DFT results

Within r2SCAN meta-GGA, La migration by the vacancy mechanism in MoP in P-6m2 (on Mo's site, paired with a vacancy of Mo) (remark: not checked against measurements; a structure wasn't relaxed in its final electronic state) is found to have a solute-vacancy binding energy (positive if they attract) of 0.56 eV.
Vacancy-assisted Li migration in ZrC in Fm-3m (occupying the Zr lattice site, associated with a missing Zr atom) was studied in PBEsol on r2SCAN geometries (remark: not checked against measurements), where its solute-vacancy binding energy (positive if they attract) equals 3.53 eV.